Simulation summary

ZrTa2B4 in Immm, orthorhombic, compare: mixture; DFT-PBEsol; band gap in PBEsol 0.00 eV
Ca3AuN in Pm-3m, cubic, compare: mixture; DFT-PBEsol; band gap in PBEsol 0.00 eV
cobalt dititanate in Cmcm, orthorhombic, compare: mixture; DFT-PBEsol; band gap in PBEsol 0.45 eV